Calculated properties

Crystal  Space group  Functional  Result
AlIn2Sr8  Immm  r2SCAN meta-GGA  electrons per atom (filled shells, In 5s) 1.6; band centre from the Fermi level (filled shells, In 5s) -4.96 eV; electrons per atom (filled shells, In 5p) 3.9; band centre from the Fermi level (filled shells, In 5p) -0.90 eV; electrons per atom (filled shells, Al 3p) 3.7; band centre from the Fermi level (filled shells, Al 3p) -1.03 eV
B2Ru5Sc2V  P4/mbm  r2SCAN meta-GGA  electrons per atom (filled shells, Sc 3d) 1.8; band centre from the Fermi level (filled shells, Sc 3d) -2.17 eV; electrons per atom (filled shells, V 3d) 3.7; band centre from the Fermi level (filled shells, V 3d) -2.25 eV; electrons per atom (filled shells, Ru 4d) 7.3; band centre from the Fermi level (filled shells, Ru 4d) -2.53 eV
K2NpO12Ta3  R-3m  r2SCAN meta-GGA  electrons per atom (filled shells, Ta 5d) 2.3; band centre from the valence band top (filled shells, Ta 5d) -3.54 eV; electrons per atom (filled shells, O 2p) 4.8; band centre from the valence band top (filled shells, O 2p) -2.27 eV
Al7Ca3Ni4  C2/m  r2SCAN meta-GGA  electrons per atom (filled shells, Ni 3d) 9.0; band centre from the Fermi level (filled shells, Ni 3d) -1.89 eV; electrons per atom (filled shells, Al 3p) 2.5; band centre from the Fermi level (filled shells, Al 3p) -3.00 eV
NaMnInF6  P42nm  r2SCAN+U  electrons per atom (filled shells, F 2p) 5.7; band centre from the valence band top (filled shells, F 2p) -3.93 eV
BrCs2I3Mg  Immm  r2SCAN+rVV10  electrons per atom (filled shells, Cs 5p) 6.0; band centre from the valence band top (filled shells, Cs 5p) -6.98 eV; electrons per atom (filled shells, I 5p) 5.7; band centre from the valence band top (filled shells, I 5p) -0.87 eV; electrons per atom (filled shells, Br 4p) 5.8; band centre from the valence band top (filled shells, Br 4p) -1.70 eV
AsRhZr  F-43m  r2SCAN meta-GGA  electrons per atom (filled shells, As 4p) 3.8; band centre from the valence band top (filled shells, As 4p) -3.47 eV
IrO4Ru  Cmmm  r2SCAN meta-GGA  electrons per atom (filled shells, Ru 4d) 6.0; band centre from the Fermi level (filled shells, Ru 4d) -3.20 eV; electrons per atom (filled shells, Ir 5d) 6.7; band centre from the Fermi level (filled shells, Ir 5d) -3.71 eV; electrons per atom (filled shells, O 2p) 4.8; band centre from the Fermi level (filled shells, O 2p) -5.31 eV